Computed values

At the r2SCAN+D4 level, ScAuGe (Pnma) shows a magnetic moment of 0.0 μB per atom.
At the DFT (r2SCAN) level, BaFeTe₃ (barium iron telluride) (#1) shows a magnetic moment of 0.0 μB per atom.
At the DFT (r2SCAN) level, the Zr-Au-In compound Zr₂AuIn₂ (#115) shows a magnetic moment of 0.0 μB per atom.
At the DFT (r2SCAN) level, La₂SiO₄ (#14) shows a magnetic moment of 0.0 μB per atom.
According to r2SCAN+U, BaMo₂O₂(P₂O₇)₂ (#14) (remark: the magnetic order is undecided) has a magnetic moment of 0.0 μB per atom.
According to DFT (r2SCAN), the Mn-Ir compound Mn₃Ir₅ (#65) has a magnetic moment of 0.3 μB per atom.
According to hybrid DFT (HSE06), SrLa2Al2TiO9 (I4/mmm) has a magnetic moment of 0.0 μB per atom.
At the DFT (r2SCAN) level, YMo₂N₅ (yttrium molybdenum nitride) (#35) shows a magnetic moment of 0.0 μB per atom.
At the DFT (r2SCAN) level, Sr₃La₂As₄ (strontium lanthanum arsenide) (#146) shows a magnetic moment of 0.0 μB per atom.
At the DFT (r2SCAN) level, LiMgHfNbO₆ (#146) shows a magnetic moment of 0.0 μB per atom.
According to r2SCAN+rVV10, RuIrO₅ (ruthenium iridium oxide) (#20) has a magnetic moment of 0.0 μB per atom.
According to r2SCAN+rVV10, Bi2Sn2O5 (R-3m) has a magnetic moment of 0.0 μB per atom.